First-principles data

Q: What does r2SCAN+rVV10 give for an antiparallel bilayer of PtS2 sliding from AbC AcB to AbC BaC stacking (under a vertical pressure of 8 GPa, sites lettered from the bottom, anions in capitals) (remark: not checked against measurements)?
A: The 2D elastic constant C11 of one layer is 96.4 N/m and the 2D elastic constant C12 of one layer is 26.7 N/m.

Task: estimate the DFT-LDA result for a parallel bilayer of MoSe2 sliding from AbA BcB to AbA CaC stacking (at +4% biaxial strain, sites lettered from the bottom, anions in capitals) (remark: not checked against measurements).
Answer: 2D elastic constant C11 of one layer 92.1 N/m and 2D elastic constant C12 of one layer 21.0 N/m